Simulation summary

MACE-MPA-0 (machine-learned potential) run on VPdS2 in P-6m2, No. 187 finished: formation energy = -0.70 eV per atom
mBEEF run on Ta2Fe3Ni4 in C2/m, No. 12 (remark: doubtful: it includes the strain energy of another functional's geometry) finished: formation energy = -0.14 eV per atom
r2SCAN run on InCu3Se2 in C2/m, No. 12 finished: formation energy = -0.18 eV per atom
r²SCAN+D3(BJ)-ATM run on barium nitride in P-3m1, No. 164 finished: formation energy = -0.58 eV per atom [experiment: Ba3N2 (phase not stated): formation enthalpy -363 kJ/mol, or -0.752 eV/atom (298 K)]
PBEsol run on Pb3Cd2Se5 in R-3m, No. 166 finished: formation energy = -0.51 eV per atom
rev-vdW-DF2 run on Hf2VS4Te2 in Cm, No. 8 finished: formation energy = -1.16 eV per atom
HSE06 run on Sr2Pb2Mg2P2BiSb in Cm, No. 8 (remark: doubtful: it includes the strain energy of another functional's geometry) finished: formation energy = -0.62 eV per atom
LDA run on SnPb3 in Pmmn (remark: doubtful: it includes the strain energy of another functional's geometry) finished: formation energy = 0.24 eV per atom
SCAN+rVV10 run on In4AlAsSb4 in R3m, No. 160 (remark: doubtful: it includes the strain energy of another functional's geometry) finished: formation energy = -0.18 eV per atom
AM05 run on AgCu3Bi3 in I4mm (remark: doubtful: it includes the strain energy of another functional's geometry) finished: formation energy = 0.18 eV per atom
r2SCAN run on Na2CdGeSe3Te in Cm, No. 8 finished: formation energy = -0.75 eV per atom
r²SCAN-L run on BaAg2GeSi in I4mm, No. 107 finished: formation energy = -0.29 eV per atom
PBEsol run on TaSi3C4 in Amm2 finished: formation energy = 0.04 eV per atom
PET-OMat-S (machine-learned potential) run on Cu2InGaTe4 in I-42m, No. 121 finished: formation energy = -0.28 eV per atom
LDA run on K2Ga2O2TeS in Pmm2, No. 25 (remark: doubtful: it includes the strain energy of another functional's geometry) finished: formation energy = -1.22 eV per atom
MACE-MPA-0 (machine-learned potential) run on V2CrSi6 in C222, No. 21 finished: formation energy = -0.46 eV per atom